{"formula": "SrCd3O4", "sg": "Cmmm", "xc": "r2SCAN", "E_form [eV atom⁻¹]": -1.67}
{"formula": "monoclinic Zr6ON5", "sg": "C2/m", "xc": "r2SCAN", "E_form [eV atom⁻¹]": -2.06}